Within r2SCAN, antifluorite Be2B (space group Fm-3m) is found to have an elastic shear modulus of 121 GPa, an E of 286 GPa, a Poisson's ratio of 0.18, a mass density of 2.01 g/cm^3, a modulus of hydrostatic compression of 148 GPa and a universal elastic anisotropy index of 0.21. As measured, Be2B (Fm-3m) has a shear modulus of 123 GPa (ceramic, ultrasonic velocity), a density of 1.89 g/cm³ (theoretical density) and a bulk modulus of 126 GPa (ceramic, ultrasonic velocity).